When an isolated neutral Y–Nb atom pair (lowest electronic state found, unrestricted calculation) is calculated with scalar-relativistic CCSD(T) (remark: unlike r2SCAN's), the net number of unpaired spins (0.3 Å apart) is 2, the net number of unpaired spins (1.3 Å apart) is 2, the net number of unpaired spins (1.4 Å apart) is 2, the net number of unpaired spins (1.5 Å apart) is 2 and the net number of unpaired spins (1.6 Å apart) is 2.

We ran ωB97M(2)//PBE0-D3(BJ) on the gas-phase reaction Si3H8 → SiH3SiSiH3 + H2 (remark: the same calculation in ωB97M-V missed its lab check on main-group barriers; the saddle lies below the separated products) and found that its activation enthalpy at 298 K (one step) is 201.9 kJ/mol.

When one manganese atom on an unsupported 1H-phase MoSe2 monolayer with one selenium vacancy on the upper side (at the first-order saddle point of the penetration path) is calculated with r²SCAN+rVV10, the deformation energy of the sheet is 3.28 eV.

When a Zn atom (bonded to 4 O; 2.47 Å from the defect) at interstitial H (charge +1; as a hydroxyl; nearest metals Zn at 2.5 Å, In at 2.5 Å, In at 2.7 Å, In at 2.7 Å and In at 2.8 Å) in a-InZnO (In:Zn = 1:2) is calculated with r²SCAN (remark: such values missed their lab check; a learned potential made the glass), the quadrupole coupling C_Q of ⁶⁷Zn is -24.6 MHz and the field-gradient asymmetry η is 0.47.